PBEsol run on TaMo3N4 (10-10) surface in P-3m1, no. 164, thickness t = 7.4 Å finished: surface energy = 2.38 J/m²
EAM (force field) run on FeNi2 (100) surface in I4/mmm, no. 139, thickness t = 5.0 Å finished: surface energy = 2.06 J/m²
PBEsol run on InGaAlP3 in P3m1, (11-20) surface, 7.9 Å film finished: surface energy = 0.77 J/m²
r2SCAN run on Li3Ga2 (0001) surface in R-3m, no. 166, thickness t = 18.4 Å finished: surface energy = 2.03 J/m²
PBE run on ferroelectric orthorhombic zirconium oxide (100) surface, thickness t = 7.9 Å (remark: doubtful: it includes the strain energy of another functional's geometry) finished: surface energy = 1.16 J/m²; vs experimental value: ZrO2 (monoclinic, P21/c): mean surface energy = 2.9 J/m² (surface enthalpy, hydrated surface, averaged over facets, calorimetry on nanoparticles)
MACE-MPA-0 (machine-learned potential) run on Ti2CO in R-3m, (11-20) surface, 9.0 Å film finished: surface energy = 2.65 J/m²
PBE run on Mg3Sn in P63/mmc, (0001) surface, 15.6 Å film (remark: doubtful: it includes the strain energy of another functional's geometry) finished: surface energy = 0.47 J/m²
SevenNet-l3i5 (machine-learned potential) run on CaFCl (11-20) surface in P63/mmc, no. 194, thickness t = 3.9 Å finished: surface energy = 0.29 J/m²
PET-OMat-S (machine-learned potential) run on Nb2S5 (100) surface in C2, no. 5, thickness t = 11.7 Å finished: surface energy = 0.12 J/m²
PBE run on SnGeSeTe (11-20) surface in R3m, no. 160, thickness t = 4.2 Å (remark: doubtful: it includes the strain energy of another functional's geometry) finished: surface energy = 0.14 J/m²
MACE-MPA-0 (machine-learned potential) run on GaAlAsSb (11-20) surface in P3m1, no. 156, thickness t = 10.6 Å finished: surface energy = 0.42 J/m²
PET-OMat-S (machine-learned potential) run on CoPd (11-20) surface in P-6m2, no. 187, thickness t = 6.6 Å finished: surface energy = 1.70 J/m²